Calculations on Zn2(NH2)F3 [Pnma] with r2SCAN yield an electronic permittivity by r2SCAN of 2.40.
With r2SCAN, we obtain for lead tetrafluoroberyllate (PbBeF4) [I41/a, No. 88] an electronic permittivity by r2SCAN of 2.72.